First-principles data

| Crystal | Symmetry | Theory | Result |
|---|---|---|---|
| CeYCl3 | C2/m | HSE | theoretical band-gap energy 1.11 eV |
| NaAuGa3 | I4mm | r²SCAN | average Bader volume of Na 9.5 Å³; average Bader volume of Au 29.6 Å³; average Bader volume of Ga 19.9 Å³ |
| C4H5GdN2O7S | P21/c | r²SCAN+rVV10 | mean local plus induced spin moment per Gd atom 7 μ_B |
| CsNa2TaO4 | I-42m | r²SCAN | energy above the ground-state hull 59 meV atom⁻¹; atomisation energy per atom 5.20 eV/atom; density 4.90 g/cc; spin-orbit-corrected formation energy per atom -2.432 eV/atom |
| BaFe(PO4)2 | C2/m | r²SCAN+U | modulus of rigidity 35.8 GPa; modulus of elasticity in tension 89.3 GPa; Poisson's ratio (μ) 0.25; density 3.93 g/cc; bulk modulus (K) 49.2 GPa; A^U 1.2 |
| C5H15NO6P2 | P-1 | r²SCAN+rVV10 | electron band mass 0.81 m_e |
| Na3Ce2(CO3)4F | P63/mmc | r²SCAN+U | ab-plane effective electron mass 40 m_e |
| C20H12CuN2O4 | C2/c | r²SCAN+rVV10 | electron band mass 13.00 m_e |
| CsGaHP3O10 | P2/c | HSE | theoretical Eg^dir 7.01 eV; theoretical energy gap including spin-orbit interaction 7.01 eV |
| AgGaSiS4 | I-4 | r²SCAN | electron density-of-states effective mass 0.31 m_e; NC (300 K) 4.4e+18 per cm³; splitting between the lowest and second-lowest conduction bands 0.72 eV; valence-band hole effective mass 2.4 m_e; mdh* 8.0 m_e; effective density of states in the valence band at 300 K 5.7e+20 per cm³ |
| C6H9ClN4O5 | P-1 | r²SCAN+rVV10 | mean Bader effective charge QB of C 0.33 e; mean Bader effective charge QB of H 0.39 e; mean Bader effective charge QB of O -1.09 e; mean Bader effective charge QB of N -0.84 e; mean Bader effective charge QB of Cl 3.32 e |
| C14H20CoN18S2 | P-1 | r²SCAN+rVV10 | energy above the ground-state hull 285 meV atom⁻¹; atomisation energy per atom 4.53 eV/atom; density 1.65 g/cc |
| Mg2AgAu4Sn | R-3m | r²SCAN | ε″ (interband, 3 eV) 6.0; ε″ (interband, 5 eV) 3.2 |
| Sr2InZrO6 | P2_1/c | r²SCAN | elastic stiffness constant C11 204 GPa; elastic stiffness constant C12 109 GPa; elastic stiffness constant C13 93.4 GPa; elastic stiffness constant C22 199 GPa; elastic stiffness constant C23 82.2 GPa; elastic stiffness constant C33 223 GPa |
| WNiRh | Imm2 | r²SCAN | reflectance at 450 nm 60 %; reflectance at 550 nm 61 %; reflectance at 633 nm 62 %; reflectance at 650 nm 61 % |
| Na2In2Se3S | C2 | r²SCAN+rVV10 | energy separation ΔE to the next valence band 0.36 eV |